DFT results

With r2SCAN meta-GGA, we obtain for strontium tin selenide (SrSn2Se5) (P21/m) a calculated least direct gap of 0.73 eV.

Calculations on Ag2NiCrF7 weberite with r2SCAN+U yield a calculated least direct gap of 1.95 eV and a calculated band gap with spin-orbit coupling of 1.89 eV.